Crystal, Symmetry, System, Method, Remark, Calculated band gap Eg [eV]
C14H14N4O4, P-1, at 1 GPa, HSE06+D3(BJ), doubtful: the cell isn't fully relaxed, 3.14